Calculated properties

ordered W0.75Mo0.25SeTe0.75S0.25 (space group Pm) (under +2.25% shear between [100] and [010]) was studied in PET-MAD-S 1.6+D3(BJ) (machine-learned potential), where its energy relative to the unstrained cell equals 2.376 meV/atom and its shear stress equals 1.480 GPa.
Within r²SCAN, ordered CsGe0.5Sn0.5BrCl2 (space group I4/mmm) is found to have a density of 3.776 g/cm³, a mean distance to the nearest neighbour of 2.917 Å, a lattice constant a of 7.664 Å, a lattice constant c of 11.36 Å and a mean distance from the Ge site to its 6 nearest neighbours of 2.681 Å.
Within GGA-PBEsol, Mo3Si (space group Fm-3m) is found to have a density of states within about 0.2 eV of the Fermi level of 0.735 states/eV per atom and a mean Fermi velocity of 4.422 10⁵ m/s.
BaPbTi2O6 (space group Pmm2) (+1.6% biaxial (010) strain at constant perpendicular cell length) was studied in GGA-PBEsol (remark: doubtful), where its mean electron effective mass equals 0.73 electron masses.
Within SevenNet-0 (machine-learned potential), CoNi3Si8 (space group Pm-3m) (under +6.75% shear between [001] and [110]) is found to have an energy relative to the unstrained cell of 5.880 meV/atom and a shear stress of 2.219 GPa.
Within r²SCAN+SOC, YLu2AlN4 (space group R3m) is found to have a mean electron effective mass of 0.24 electron masses.
pyrite PtP2 was studied in GGA-PBEsol, where its lattice constant a equals 5.694 Å, its density equals 9.248 g/cm³, its mean distance to the nearest neighbour equals 2.254 Å, its shortest distance from P to its first shell of neighbours equals 2.186 Å and its longest distance from P to its first shell of neighbours equals 2.389 Å. Experimentally, PtP2 (Pa-3) has a = 5.69 Å (C2 (pyrite type), diffraction) and a density of 9.25 g/cm³ (pyrite).
InGaO3 (space group Cm) (+2% [010] uniaxial strain, lateral dimensions fixed) was studied in HSEsol, where its calculated smallest direct gap equals 2.786 eV. Experimentally, unstrained InGaO3 (β-Ga2O3 type, C2/m) has a band gap of 3.3 eV (approximate).